scalar-relativistic r2SCAN run on isolated neutral C–Mn atom pair, lowest electronic state found, the interaction energy over the bare nuclei's repulsion (remark: not checked against measurements) finished: screening function at an interatomic distance of 0.8 Å = 0.0196, screening function at an interatomic distance of 0.9 Å = 0.0116, screening function at an interatomic distance of 1 Å = 0.00647, screening function at an interatomic distance of 1.1 Å = 0.00303, screening function at an interatomic distance of 1.2 Å = 0.000687, screening function at an interatomic distance of 1.3 Å = -0.000880
scalar-relativistic r2SCAN run on isolated neutral Mo–Cs atom pair, lowest electronic state found, the interaction energy over the bare nuclei's repulsion (remark: not checked against measurements) finished: screening function at an interatomic distance of 0.35 Å = 0.0919, screening function at an interatomic distance of 0.4 Å = 0.0723, screening function at an interatomic distance of 0.45 Å = 0.0587, screening function at an interatomic distance of 0.5 Å = 0.0485, screening function at an interatomic distance of 0.6 Å = 0.0333, screening function at an interatomic distance of 0.7 Å = 0.0226
scalar-relativistic r2SCAN run on isolated neutral Ne–Zn atom pair, lowest electronic state found, the interaction energy over the bare nuclei's repulsion (remark: not checked against measurements) finished: screening function at an interatomic distance of 2.8 Å = 4.68e-05, screening function at an interatomic distance of 3 Å = 2.42e-05
scalar-relativistic r2SCAN run on an isolated pair of neutral S and Te atoms, lowest electronic state found, the interaction energy over the bare nuclei's repulsion (remark: not checked against measurements) finished: screening function at an interatomic distance of 1.3 Å = 0.00464, screening function at an interatomic distance of 1.4 Å = 0.00315, screening function at an interatomic distance of 1.5 Å = 0.00200, screening function at an interatomic distance of 1.6 Å = 0.00113, screening function at an interatomic distance of 1.8 Å = 2.7e-05, screening function at an interatomic distance of 2 Å = -0.000502
scalar-relativistic r2SCAN run on isolated neutral Se–Xe atom pair, lowest electronic state found, the interaction energy over the bare nuclei's repulsion (remark: not checked against measurements) finished: screening function at an interatomic distance of 0.7 Å = 0.0241, screening function at an interatomic distance of 0.8 Å = 0.0168, screening function at an interatomic distance of 0.9 Å = 0.0118, screening function at an interatomic distance of 1 Å = 0.00854, screening function at an interatomic distance of 1.1 Å = 0.00632, screening function at an interatomic distance of 1.2 Å = 0.00472
scalar-relativistic r2SCAN run on isolated neutral P–Bi atom pair, lowest electronic state found, the interaction energy over the bare nuclei's repulsion (remark: not checked against measurements) finished: screening function at an interatomic distance of 0.7 Å = 0.0246, screening function at an interatomic distance of 0.8 Å = 0.0172, screening function at an interatomic distance of 0.9 Å = 0.0121
scalar-relativistic r2SCAN run on isolated neutral Co–Sr atom pair, lowest electronic state found, the interaction energy over the bare nuclei's repulsion (remark: not checked against measurements) finished: screening function at an interatomic distance of 0.6 Å = 0.0378, screening function at an interatomic distance of 0.7 Å = 0.0253, screening function at an interatomic distance of 0.8 Å = 0.0161
scalar-relativistic r2SCAN run on an isolated pair of neutral He and Bi atoms, lowest electronic state found, the interaction energy over the bare nuclei's repulsion (remark: not checked against measurements) finished: screening function at an interatomic distance of 0.35 Å = 0.114, screening function at an interatomic distance of 0.4 Å = 0.0927, screening function at an interatomic distance of 0.45 Å = 0.0759, screening function at an interatomic distance of 0.5 Å = 0.0628
scalar-relativistic r2SCAN run on single gas-phase pair of neutral He atoms, lowest electronic state found, the interaction energy over the bare nuclei's repulsion (remark: this method missed its lab check on noble gases' repulsion below 80 eV) finished: screening function at an interatomic distance of 2 Å = 0.00258, screening function at an interatomic distance of 2.2 Å = 0.00137
scalar-relativistic r2SCAN run on an isolated pair of neutral K and Pb atoms, lowest electronic state found, the interaction energy over the bare nuclei's repulsion (remark: not checked against measurements; lacks spin-orbit coupling, which matters here) finished: screening function at an interatomic distance of 1 Å = 0.00845, screening function at an interatomic distance of 1.1 Å = 0.00629, screening function at an interatomic distance of 1.2 Å = 0.00472, screening function at an interatomic distance of 1.3 Å = 0.00355, screening function at an interatomic distance of 1.4 Å = 0.00266, screening function at an interatomic distance of 1.5 Å = 0.00200
scalar-relativistic r2SCAN run on isolated neutral C–Tc atom pair, lowest electronic state found, the interaction energy over the bare nuclei's repulsion (remark: not checked against measurements; r2SCAN's free Tc atom has a configuration that isn't the lowest in CCSD(T)) finished: screening function at an interatomic distance of 0.7 Å = 0.0334, screening function at an interatomic distance of 0.8 Å = 0.0217, screening function at an interatomic distance of 0.9 Å = 0.0132, screening function at an interatomic distance of 1 Å = 0.00754, screening function at an interatomic distance of 1.1 Å = 0.00379, screening function at an interatomic distance of 1.2 Å = 0.00129
scalar-relativistic r2SCAN run on an isolated pair of neutral Zn and Te atoms, lowest electronic state found, the interaction energy over the bare nuclei's repulsion (remark: not checked against measurements) finished: screening function at an interatomic distance of 0.7 Å = 0.0229, screening function at an interatomic distance of 0.8 Å = 0.0160, screening function at an interatomic distance of 0.9 Å = 0.0109, screening function at an interatomic distance of 1 Å = 0.00739, screening function at an interatomic distance of 1.1 Å = 0.00502, screening function at an interatomic distance of 1.2 Å = 0.00345
scalar-relativistic r2SCAN run on isolated neutral Rh–Pb atom pair, lowest electronic state found, the interaction energy over the bare nuclei's repulsion (remark: not checked against measurements) finished: screening function at an interatomic distance of 0.9 Å = 0.00822, screening function at an interatomic distance of 1 Å = 0.00579
scalar-relativistic r2SCAN run on an isolated pair of neutral Hg and Bi atoms, lowest electronic state found, the interaction energy over the bare nuclei's repulsion (remark: not checked against measurements) finished: screening function at an interatomic distance of 0.45 Å = 0.0401, screening function at an interatomic distance of 0.5 Å = 0.0312, screening function at an interatomic distance of 0.6 Å = 0.0201, screening function at an interatomic distance of 0.7 Å = 0.0135, screening function at an interatomic distance of 0.8 Å = 0.00919, screening function at an interatomic distance of 0.9 Å = 0.00638
scalar-relativistic r2SCAN run on an isolated pair of neutral Ta atoms, lowest electronic state found, the interaction energy over the bare nuclei's repulsion (remark: not checked against measurements) finished: screening function at an interatomic distance of 0.9 Å = 0.00509, screening function at an interatomic distance of 1 Å = 0.00332
scalar-relativistic r2SCAN run on isolated neutral H–Re atom pair, lowest electronic state found, the interaction energy over the bare nuclei's repulsion (remark: not checked against measurements; lacks spin-orbit coupling, which matters here) finished: screening function at an interatomic distance of 1 Å = 0.00676, screening function at an interatomic distance of 1.1 Å = 0.00327, screening function at an interatomic distance of 1.2 Å = 0.000725, screening function at an interatomic distance of 1.3 Å = -0.00109, screening function at an interatomic distance of 1.4 Å = -0.00232
scalar-relativistic r2SCAN run on isolated neutral Li–N atom pair, lowest electronic state found, the interaction energy over the bare nuclei's repulsion (remark: not checked against measurements) finished: screening function at an interatomic distance of 0.25 Å = 0.304, screening function at an interatomic distance of 0.3 Å = 0.241, screening function at an interatomic distance of 0.35 Å = 0.191, screening function at an interatomic distance of 0.4 Å = 0.152, screening function at an interatomic distance of 0.45 Å = 0.123, screening function at an interatomic distance of 0.5 Å = 0.101
scalar-relativistic r2SCAN run on isolated neutral Ne–Ge atom pair, lowest electronic state found, the interaction energy over the bare nuclei's repulsion (remark: not checked against measurements) finished: screening function at an interatomic distance of 0.15 Å = 0.348, screening function at an interatomic distance of 0.2 Å = 0.266, screening function at an interatomic distance of 0.25 Å = 0.213, screening function at an interatomic distance of 0.3 Å = 0.168, screening function at an interatomic distance of 0.35 Å = 0.133, screening function at an interatomic distance of 0.4 Å = 0.106
scalar-relativistic r2SCAN run on isolated neutral B–Kr atom pair, lowest electronic state found, the interaction energy over the bare nuclei's repulsion (remark: not checked against measurements) finished: screening function at an interatomic distance of 0.9 Å = 0.0238, screening function at an interatomic distance of 1 Å = 0.0172, screening function at an interatomic distance of 1.1 Å = 0.0123, screening function at an interatomic distance of 1.2 Å = 0.00878, screening function at an interatomic distance of 1.3 Å = 0.00627, screening function at an interatomic distance of 1.4 Å = 0.00452
scalar-relativistic r2SCAN run on isolated neutral Si–Ge atom pair, lowest electronic state found, the interaction energy over the bare nuclei's repulsion (remark: not checked against measurements) finished: screening function at an interatomic distance of 1.8 Å = -0.000279, screening function at an interatomic distance of 2 Å = -0.000845
scalar-relativistic r2SCAN run on isolated neutral Zn–Re atom pair, lowest electronic state found, the interaction energy over the bare nuclei's repulsion (remark: not checked against measurements; lacks spin-orbit coupling, which matters here) finished: screening function at an interatomic distance of 1 Å = 0.00503, screening function at an interatomic distance of 1.1 Å = 0.00348, screening function at an interatomic distance of 1.2 Å = 0.00242, screening function at an interatomic distance of 1.3 Å = 0.00170, screening function at an interatomic distance of 1.4 Å = 0.00118, screening function at an interatomic distance of 1.5 Å = 0.000822
scalar-relativistic r2SCAN run on isolated neutral Ca–Ta atom pair, lowest electronic state found, the interaction energy over the bare nuclei's repulsion (remark: not checked against measurements) finished: screening function at an interatomic distance of 0.3 Å = 0.119, screening function at an interatomic distance of 0.35 Å = 0.0925, screening function at an interatomic distance of 0.4 Å = 0.0726, screening function at an interatomic distance of 0.45 Å = 0.0570, screening function at an interatomic distance of 0.5 Å = 0.0453, screening function at an interatomic distance of 0.6 Å = 0.0299
scalar-relativistic r2SCAN run on isolated neutral Cd–Hf atom pair, lowest electronic state found, the interaction energy over the bare nuclei's repulsion (remark: not checked against measurements) finished: screening function at an interatomic distance of 0.9 Å = 0.00733, screening function at an interatomic distance of 1 Å = 0.00504
scalar-relativistic r2SCAN run on isolated neutral Br–Sn atom pair, lowest electronic state found, the interaction energy over the bare nuclei's repulsion (remark: not checked against measurements) finished: screening function at an interatomic distance of 0.7 Å = 0.0242, screening function at an interatomic distance of 0.8 Å = 0.0169, screening function at an interatomic distance of 0.9 Å = 0.0116, screening function at an interatomic distance of 1 Å = 0.00810, screening function at an interatomic distance of 1.1 Å = 0.00575, screening function at an interatomic distance of 1.2 Å = 0.00413
scalar-relativistic r2SCAN run on isolated neutral Sr–Xe atom pair, lowest electronic state found, the interaction energy over the bare nuclei's repulsion (remark: not checked against measurements) finished: screening function at an interatomic distance of 0.8 Å = 0.0169, screening function at an interatomic distance of 0.9 Å = 0.0122, screening function at an interatomic distance of 1 Å = 0.00921, screening function at an interatomic distance of 1.1 Å = 0.00709, screening function at an interatomic distance of 1.2 Å = 0.00549, screening function at an interatomic distance of 1.3 Å = 0.00427
scalar-relativistic r2SCAN run on isolated neutral Os–Au atom pair, lowest electronic state found, the interaction energy over the bare nuclei's repulsion (remark: not checked against measurements) finished: screening function at an interatomic distance of 0.45 Å = 0.0410, screening function at an interatomic distance of 0.5 Å = 0.0317, screening function at an interatomic distance of 0.6 Å = 0.0195, screening function at an interatomic distance of 0.7 Å = 0.0126, screening function at an interatomic distance of 0.8 Å = 0.00830, screening function at an interatomic distance of 0.9 Å = 0.00554
scalar-relativistic r2SCAN run on an isolated pair of neutral Fe and Y atoms, lowest electronic state found, the interaction energy over the bare nuclei's repulsion (remark: not checked against measurements) finished: screening function at an interatomic distance of 0.25 Å = 0.177, screening function at an interatomic distance of 0.3 Å = 0.141, screening function at an interatomic distance of 0.35 Å = 0.109, screening function at an interatomic distance of 0.4 Å = 0.0860, screening function at an interatomic distance of 0.45 Å = 0.0695, screening function at an interatomic distance of 0.5 Å = 0.0565
scalar-relativistic r2SCAN run on isolated neutral Ni–Xe atom pair, lowest electronic state found, the interaction energy over the bare nuclei's repulsion (remark: not checked against measurements) finished: screening function at an interatomic distance of 0.7 Å = 0.0226, screening function at an interatomic distance of 0.8 Å = 0.0157, screening function at an interatomic distance of 0.9 Å = 0.0107, screening function at an interatomic distance of 1 Å = 0.00720, screening function at an interatomic distance of 1.1 Å = 0.00491, screening function at an interatomic distance of 1.2 Å = 0.00337
scalar-relativistic r2SCAN run on an isolated pair of neutral V and Cs atoms, lowest electronic state found, the interaction energy over the bare nuclei's repulsion (remark: not checked against measurements; r2SCAN's free V atom has a configuration that isn't the lowest in CCSD(T)) finished: screening function at an interatomic distance of 1.6 Å = 0.00144, screening function at an interatomic distance of 1.8 Å = 0.000722, screening function at an interatomic distance of 2 Å = 0.000332, screening function at an interatomic distance of 2.2 Å = 0.000113, screening function at an interatomic distance of 2.4 Å = 5.8e-06, screening function at an interatomic distance of 2.6 Å = -4.37e-05
scalar-relativistic r2SCAN run on isolated neutral Y–Tl atom pair, lowest electronic state found, the interaction energy over the bare nuclei's repulsion (remark: not checked against measurements; lacks spin-orbit coupling, which matters here) finished: screening function at an interatomic distance of 1.8 Å = 0.000487, screening function at an interatomic distance of 2 Å = 0.000236, screening function at an interatomic distance of 2.2 Å = 9.1e-05, screening function at an interatomic distance of 2.4 Å = -2.72e-06, screening function at an interatomic distance of 2.6 Å = -5.58e-05
scalar-relativistic r2SCAN run on isolated neutral Li–B atom pair, lowest electronic state found, the interaction energy over the bare nuclei's repulsion (remark: not checked against measurements) finished: screening function at an interatomic distance of 0.6 Å = 0.0981, screening function at an interatomic distance of 0.7 Å = 0.0738, screening function at an interatomic distance of 0.8 Å = 0.0578, screening function at an interatomic distance of 0.9 Å = 0.0460, screening function at an interatomic distance of 1 Å = 0.0360, screening function at an interatomic distance of 1.1 Å = 0.0270
scalar-relativistic r2SCAN run on isolated neutral Xe–Os atom pair, lowest electronic state found, the interaction energy over the bare nuclei's repulsion (remark: not checked against measurements) finished: screening function at an interatomic distance of 0.9 Å = 0.00785, screening function at an interatomic distance of 1 Å = 0.00556, screening function at an interatomic distance of 1.1 Å = 0.00396